With r2SCAN with HSE06 band edges, we obtain for interstitial Pd in BN (F-43m) (in the growth that favours it most, with chemical potentials relative to the elements of 0 eV for Pd) (remark: a lower state may be missing; an unsure finite-size correction; not checked against measurements) an E_f(q = +3, EF = E_VBM) of 13.07 eV and an E_f(q = +2, EF = E_VBM) of 13.80 eV.
Calculations on K in an interstitial position in InAl7N8 (Cm) (ordered alloy, at μ_K = -1.32 eV with the elemental reference set to zero) with r2SCAN with HSE06 band edges (remark: a lower state may be missing; not checked against measurements) yield an E_f(q = +1, EF = E_VBM) of 6.45 eV and a defect formation energy at mid-gap of 8.71 eV.
With r2SCAN with HSE06 band edges, we obtain for interstitial H in Zn4SeS3 (P-43m) (an ordered alloy, in the growth that favours it most, with chemical potentials relative to the elements of -0.71 eV for H) (remark: a lower state may be missing; not checked against measurements) an E_f(q = +1, EF = E_VBM) of 0.44 eV, an E_f(q = -1, EF = E_VBM) of 4.21 eV and a defect formation energy at mid-gap of 1.95 eV.
Calculations on a Ge dopant on a P site in InAlP2 (P-4m2) (growth conditions chosen to minimise the dopant's formation energy, chemical potentials of 0 eV (Ge) and -0.76 eV (P) referenced to the elements) with r2SCAN with HSE06 band edges (remark: not checked against measurements) yield an E_f(q = +1, EF = E_VBM) of 1.09 eV, an E_f(q = 0, EF = E_VBM) of 1.35 eV, an E_f(q = -1, EF = E_VBM) of 2.08 eV and a defect formation energy at mid-gap of 0.95 eV.
With r2SCAN with HSE06 band edges, we obtain for a Hf dopant on a Ga site in luzonite Ga3AlAs4 (ordered phase of the alloy, optimal growth conditions for incorporation, chemical potentials of -1.46 eV (Hf) and -0.06 eV (Ga) relative to their elemental references) (remark: not checked against measurements) an E_f(q = +1, EF = E_VBM) of 1.16 eV, an E_f(q = 0, EF = E_VBM) of 2.49 eV, an E_f(q = -1, EF = E_VBM) of 4.43 eV and a defect formation energy at mid-gap of 2.00 eV.
Calculations on Cr in an interstitial position in zeta-Nb2O5 (under the most favourable growth conditions for the dopant, Δμ_Cr = -1.45 eV relative to the elemental phase) with r2SCAN with HSE06 band edges (remark: a lower state may be missing; not checked against measurements) yield an E_f(q = +3, EF = E_VBM) of -9.58 eV, an E_f(q = +2, EF = E_VBM) of -5.99 eV, an E_f(q = +1, EF = E_VBM) of -2.37 eV and a defect formation energy at mid-gap of -3.48 eV.
With r2SCAN+rVV10 with HSE06 band edges, we obtain for N on S's site in Ge4Se3S (P-1) (an ordered alloy, in the growth that favours it most, with chemical potentials relative to the elements of -1.03 eV for N and -0.6 eV for S) (remark: not checked against measurements) an E_f(q = 0, EF = E_VBM) of 2.47 eV, an E_f(q = -1, EF = E_VBM) of 2.64 eV and a defect formation energy at mid-gap of 1.92 eV.
Calculations on a Se dopant on a F site in rhombohedral YOF (R-3m) (growth conditions chosen to minimise the dopant's formation energy, chemical potentials of 0 eV (Se) and -4.08 eV (F) referenced to the elements) with r2SCAN with HSE06 band edges (remark: an unsure finite-size correction; not checked against measurements) yield an E_f(q = +5, EF = E_VBM) of -5.19 eV, an E_f(q = +4, EF = E_VBM) of -3.06 eV and an E_f(q = +3, EF = E_VBM) of -1.65 eV.
Calculations on a Pt dopant on a Te site in paratellurite (TeO2) (growth conditions chosen to minimise the dopant's formation energy, chemical potentials of 0 eV (Pt) and -0.97 eV (Te) referenced to the elements) with r2SCAN with HSE06 band edges (remark: the defect may not keep this charge in a larger cell; not checked against measurements) yield an E_f(q = +4, EF = E_VBM) of 2.10 eV.
With r2SCAN+rVV10 with HSE06 band edges, we obtain for a Pd dopant on a Mo site in rhombohedral MoS2 (growth conditions chosen to minimise the dopant's formation energy, chemical potentials of -0.85 eV (Pd) and -2.79 eV (Mo) referenced to the elements) (remark: a lower state may be missing; not checked against measurements) an E_f(q = -1, EF = E_VBM) of 3.88 eV, an E_f(q = -2, EF = E_VBM) of 5.17 eV and a defect formation energy at mid-gap of 3.17 eV.
With r2SCAN with HSE06 band edges, we obtain for an In dopant on a Hf site in HfZrO4 (Cmmm) (growth conditions chosen to minimise the dopant's formation energy, chemical potentials of -2.98 eV (In) and -9.21 eV (Hf) referenced to the elements) (remark: the host itself is unstable; the chemical potentials are unsure; not checked against measurements) an E_f(q = +1, EF = E_VBM) of 1.74 eV.
Calculations on B in an interstitial position in 2H-WSe2 (P63/mmc) (under the most favourable growth conditions for the dopant, Δμ_B = -0.1 eV relative to the elemental phase) with r2SCAN+rVV10 with HSE06 band edges (remark: a lower state may be missing; not checked against measurements) yield an E_f(q = -2, EF = E_VBM) of 5.62 eV.